Simulation summary

Crystal & Case & Method & Remark & Result \\
\hline
yttrium diffusion in the Rh lattice & - & RPBE & the same calculation in r2SCAN missed its lab check & activation energy including any defect formation 2.90 eV \\
B diffusion along the Σ19 (116)[1-10] symmetric tilt grain boundary in bcc Mo & - & RPBE & the same calculation in r2SCAN missed its lab check; may depend on the cell's width & activation energy including any defect formation (along [33-1]) 3.01 eV; activation energy in the easiest direction minus the bulk's 0.09 eV; activation energy in the easiest direction minus the bulk's, plus the segregation energy -3.01 eV \\
Hf diffusion along the (11-21)[1-100] symmetric tilt grain boundary in hcp Ru & - & r²SCAN & this method missed its lab check & activation energy including any defect formation (along [1-100]) 3.25 eV; activation energy including any defect formation (along [11-2-6]) 3.25 eV; activation energy in the easiest direction minus the bulk's -1.61 eV; activation energy in the easiest direction minus the bulk's, plus the segregation energy -2.11 eV \\
carbon diffusion in the Cu lattice & - & r2SCAN+rVV10 & the same calculation in r2SCAN missed its lab check & activation energy including any defect formation 1.18 eV \\
palladium diffusion in the Ir lattice & - & r²SCAN & this method missed its lab check & activation energy including any defect formation 4.17 eV \\
O diffusion along the Σ11 (113)[1-10] symmetric tilt grain boundary in fcc Au & - & RPBE & the same calculation in r2SCAN missed its lab check & activation energy including any defect formation (along [1-10]) 0.40 eV; activation energy including any defect formation (along [33-2]) 0.51 eV; activation energy in the easiest direction minus the bulk's -0.17 eV; activation energy in the easiest direction minus the bulk's, plus the segregation energy -0.36 eV \\
H diffusion along the coincidence interface of Cu(111) with Si-terminated 3C-SiC(111) & matched at 13:9 surface cells, rotated by 13.9°, SiC strained by -1.4% and -1.4% & GGA-PBEsol & the same calculation in r2SCAN missed its lab check; an idealized interface & activation energy including any defect formation (along [-101]) 0.40 eV; activation energy including any defect formation (along [1-21]) 0.40 eV; activation energy in the easiest direction minus the bulk's 0.00 eV; activation energy in the easiest direction minus the bulk's, plus the segregation energy -0.13 eV \\